1. strontium calcium selenide Sr5CaSe6 in C2/m, monoclinic, (10-1) surface plane, Sr5CaSe6-terminated, with Sr5CaSe6 beneath, from the bulk band edges: r2SCAN+rVV10 E_vac − E_VBM 4.8 eV
2. F2O6P2Zr in P-3m1, trigonal, (0001) surface plane, F-terminated, with P beneath, from the bulk band edges: HSE06 E_vac − E_VBM 9.2 eV
3. indium gallium oxide In3GaO6 in R-3, rhombohedral, (10-11) surface plane, terminated by a half-occupied layer of Ga, with O beneath, from the bulk band edges: r²SCAN E_vac − E_VBM 7.0 eV
4. Cu2Ga2S3Te in C2, monoclinic, (001) surface plane, Cu-terminated, with Te beneath, from the bulk band edges: r²SCAN E_vac − E_VBM 4.9 eV
5. cubic F6K2Si in Fm-3m, cubic, (110) surface plane, terminated by 2 F, with K2SiF2 beneath, from the bulk band edges: r²SCAN E_vac − E_VBM 9.1 eV
6. BrF3RbSb in P-1, triclinic, (1-10) surface plane, F-terminated, with Sb beneath, from the bulk band edges: HSE06 E_vac − E_VBM 6.7 eV
7. Ba5O11Ru2 in C2/c, monoclinic, (110) surface plane, terminated by Ba (out of Ba3Ru2), with O, a half-occupied layer of O, 2 O, Ba2Ru2 (out of Ba3Ru2) and 2 O beneath, from the bulk band edges: HSE06 E_vac − E_VBM 4.3 eV
8. zinc-blende GeSi, (111) surface plane, Si-terminated, with Ge beneath, from the bulk band edges: r²SCAN E_vac − E_VBM 5.0 eV
9. copper iridium fluoride CuIrF6 in P-1, triclinic, (10-1) surface plane, terminated by a half-occupied layer of F, with 2 F, CuIr, 2 F, 2 F, 2 F, CuIr, 2 F, 2 F, 2 F, CuIr, 2 F and 2 F beneath, from the bulk band edges: r²SCAN E_vac − E_VBM 7.4 eV
10. As3In4P in Pmm2, orthorhombic, (100) surface plane, In2As2-terminated, with In2AsP beneath, from the bulk band edges: HSE06 E_vac − E_VBM 5.3 eV
11. zinc-blende SeZn in F-43m, cubic, (100) surface plane, terminated by a half-occupied layer of Zn, with Se beneath, from the bulk band edges: r²SCAN E_vac − E_VBM 5.6 eV; vs lab value: SeZn (F-43m): ionisation energy = 6.7 eV (approximate)
12. alpha-BO7PZn3, (010) surface plane, terminated by a half-occupied layer of Zn, with BO2 beneath, from the bulk band edges: HSE06 E_vac − E_VBM 7.6 eV